Simulation summary

HSE06@PBE gives the (010) surface of ZnSnAsP (space group Cc) (8.1 Å film) an electron affinity χ of 4.19 eV. PBEsol predicts that a sheet of InGa5Se4S2 (remark: doubtful) has an electron affinity χ of 3.99 eV. PBE gives potassium iodide(110) (space group #221) (thickness t = 12.3 Å) an electron affinity χ of 1.99 eV. As measured, KI (Fm-3m) has an electron affinity of 1.1 eV. PBE gives the (010) surface of Cd5HgSe3Te3 (space group Cm) (6.7 Å film) an electron affinity χ of 3.97 eV. HSE06@PBE predicts that wurtzite indium phosphide(10-10) (thickness t = 7.3 Å) has an electron affinity χ of 3.86 eV. Experimentally, InP (zincblende, F-43m) has an electron affinity of 4.35 eV (300 K). PBEsol gives rock salt lead selenide(001) (thickness t = 15.3 Å) an electron affinity χ of 3.86 eV. Experiment gives PbSe (Fm-3m) an electron affinity of 4.2 eV. LAK predicts that a sheet of Cd2AsBr (space group R3m) (1 layer) (remark: doubtful) has an electron affinity χ of 4.21 eV. LDA gives B4 magnesium oxide(10-10) (thickness t = 11.4 Å) an electron affinity χ of 2.92 eV. Experiment gives MgO (Fm-3m) an electron affinity of 1 eV.